formula  case  functional  d_min(Ru–H) [Å]  d_max(Ru–H) [Å]  smallest bond length d(Ru–Ru) [Å]  Ru-Ru bond length (max) [Å]  distance from surface Ru to the bonded Si atom of the adsorbate [Å]
H-covered Ru(0001) (θ = 1 ML, fcc sites)  surface Ru atom (bonded to 4 H and 9 Ru, and to Si of the adsorbate; 0.3 Å above the adsorbate-free surface's top heavy atom; one of 2 alike) beside intact adsorbed SiH3(NMe2), adsorbate coverage of 0.99 per nm²  r2SCAN+rVV10  1.66  1.94  2.70  2.87  2.37